Mg$_4$MnTa$_3$N$_8$ (R$\bar{3}$m) by r²SCAN => computed band gap 0.00 eV
Pr$_2$(HPO$_3$)$_3$·H$_2$O (P2$_1$/c) by r²SCAN (remark: 4f levels left out) => computed band gap 6.24 eV
BaCr5Se8 (C2/m) by HSE => computed band gap 0.00 eV
Ni2RhPt8 (C2/m) by r²SCAN => computed band gap 0.00 eV
C$_{16}$H$_{13}$N$_3$S (P$\bar{1}$) by HSE => computed band gap 3.09 eV
Sc3RhPt2Ga3 (P-62m) by r²SCAN => computed band gap 0.00 eV
Fr2KBiF6 (Fm-3m) by HSE => computed band gap 6.23 eV
Li2MnScS4 (P2/m) by HSE => computed band gap 0.00 eV
C$_{32}$H$_{32}$N$_2$O$_4$Zn (C2) by r2SCAN+rVV10 => computed band gap 2.17 eV
Rb$_3$(B$_{12}$H$_{12}$)Cl (R$\bar{3}$m) by HSE => computed band gap 6.41 eV
Mg4Rh2CuAu (R-3m) by r²SCAN => computed band gap 0.00 eV
Cr$_2$P$_3$TeO$_{12}$ (Cc) by r2SCAN+U => computed band gap 1.23 eV
Cs$_3$AgCu$_2$Cl$_8$ (C2/m) by HSE => computed band gap 1.03 eV
C$_8$H$_5$NO$_5$ (P2$_1$/c) by HSE => computed band gap 3.04 eV
Ag$_2$BiTe$_3$ (Cmcm) by HSE => computed band gap 0.00 eV
AlMgNaO12S3 (R3c, No. 161) by HSE => computed band gap 7.47 eV
SrW2O6 (C2/m) by HSE => computed band gap 1.84 eV
LiBiMnBr$_6$ (P$\bar{3}$1c) by HSE => computed band gap 4.09 eV
Cd$_2$SeS (P3m1) by HSE => computed band gap 1.73 eV
HfCoAs (F$\bar{4}$3m) by HSE => computed band gap 1.80 eV
HfTe (P4/nmm) by HSE => computed band gap 0.00 eV
MgCrO$_4$ (C2/m) by GW (G₀W₀@r2SCAN) => computed band gap 4.87 eV
Ba$_2$PdIn$_2$ (C2/m) by r²SCAN => computed band gap 0.00 eV
SrAgAuZn (R3m) by r²SCAN => computed band gap 0.00 eV